Crystal & Space group & System & Theory & N(E) within ~0.4 eV of E_F [states/eV per atom] \\
\hline
Ba₂ZnSi₃ & Fmmm & neutral Ba monovacancy (next to 8 Si and 4 Zn), 24-atom simulation cell & r2SCAN meta-GGA & 0.299 \\